Simulation summary

[PBEsol] monoclinic MoSi₄W (C2/m), neutral Mo antisite on the W site (Mo_W), pure-element reservoirs, 36-atom supercell: formation energy E_f = -0.48 eV
[PW91] orthorhombic AlGa₃La₂Ni₂ (Cmmm), (100) surface plane, film thickness 10.6 Å: average DOS within approximately ±0.2 eV of the Fermi level = 0.955 states/eV per atom